Calculated properties

[PBEsol+DMFT] intermetallic V₃Mo₃Au₂ (R32): largest local d moment surviving at long times in the paramagnet = 0.542 Bohr magnetons, largest instantaneous d-electron local moment = 1.952 Bohr magnetons, effective mass enhancement = 1.456